DFT results

Formula, Space group, Case, Functional, Remark, Result
tetragonal GaPt6Y, P4/mmm, "neutral platinum vacancy defect (next to 2 Ga, 8 Pt and 2 Y), 32-atom supercell", HISS, -, density of electronic states g(E) within roughly 0.4 eV on either side of the Fermi level 0.406 states/eV per atom
SrMnTeO6, P312, "(11-20) surface, 5.1 Å film", HSE12, -, valence band maximum below the vacuum level 8.16 eV
cubic In2Pt, Fm-3m, "rhodium at the indium position, 1-in-16 replacement", vdW-DF3-opt2, doubtful: it includes the strain energy of another functional's geometry, substitutional energy 0.98 eV
orthorhombic Tl3ClBr2(001) slab, Immm, 13.7 Å thin film, DFT-HSE06, -, electron affinity (EA) 2.57 eV